We ran r2SCAN+U on O₁₁Ti₄V₂ in P1̄, #2 and found that its volume per atom is 10.5 Å³ per atom.
We ran r2SCANh on Ag₂LaNbO₉Ti₂ in Fmmm, #69 and found that its volume per atom is 11.7 Å³ per atom.
When B₄CrFeNi₂ in Pmm2, #25 is calculated with r2SCAN, the volume per atom is 8.1 Å³ per atom.
We ran r2SCAN+rVV10 on AlBaNO in Pbca, #61 and found that its volume per atom is 15.2 Å³ per atom.
When As₄Ba₂Si in I4̄2d, #122 is calculated with r2SCAN, the volume per atom is 29.1 Å³ per atom.
We ran r2SCAN on LiMg₂₃Sr₆ in Fm3̄m, #225 and found that its volume per atom is 28.2 Å³ per atom.
When IrRh₈Ru₂V in Pmm2, #25 is calculated with r2SCAN, the volume per atom is 13.6 Å³ per atom.
We ran r2SCAN+rVV10 on In₄Mg₂S₅Se₃ in Cm, #8 and found that its volume per atom is 23.3 Å³ per atom.